First-principles data

r2SCAN+rVV10 run on CsAgO (I4/mmm, #139) finished: centroid of the Cs-projected phonon DOS = 66 cm-1, centroid of the Ag-projected phonon DOS = 116 cm-1, centroid of the O-projected phonon DOS = 359 cm-1
r²SCAN run on Pb3O(OH)2I2 (C2/m, #12) finished: centroid of the Pb-projected phonon DOS = 74 cm-1, centroid of the O-projected phonon DOS = 331 cm-1, centroid of the H-projected phonon DOS = 1556 cm-1, centroid of the I-projected phonon DOS = 56 cm-1
r²SCAN run on ZnAlBS4 (I-4, #82) finished: centroid of the Zn-projected phonon DOS = 150 cm-1, centroid of the Al-projected phonon DOS = 334 cm-1, centroid of the B-projected phonon DOS = 586 cm-1, centroid of the S-projected phonon DOS = 287 cm-1
r2SCAN+U run on cubic perovskite RbUO3 finished: centroid of the Rb-projected phonon DOS = 103 cm-1, centroid of the U-projected phonon DOS = 158 cm-1, centroid of the O-projected phonon DOS = 318 cm-1
r²SCAN run on monazite-type CaSO4 finished: centroid of the Ca-projected phonon DOS = 189 cm-1, centroid of the S-projected phonon DOS = 691 cm-1, centroid of the O-projected phonon DOS = 513 cm-1
r²SCAN run on BaAu (Pnma, #62) finished: centroid of the Ba-projected phonon DOS = 74 cm-1, centroid of the Au-projected phonon DOS = 52 cm-1
r²SCAN run on SrMgIn3 (I-4m2, #119) finished: centroid of the Sr-projected phonon DOS = 84 cm-1, centroid of the Mg-projected phonon DOS = 189 cm-1, centroid of the In-projected phonon DOS = 98 cm-1
r²SCAN run on Ho2Zn(SO4)2(TeO3)2 (P-1, #2) finished: centroid of the Ho-projected phonon DOS = 130 cm-1, centroid of the Zn-projected phonon DOS = 178 cm-1, centroid of the Te-projected phonon DOS = 189 cm-1, centroid of the S-projected phonon DOS = 688 cm-1, centroid of the O-projected phonon DOS = 479 cm-1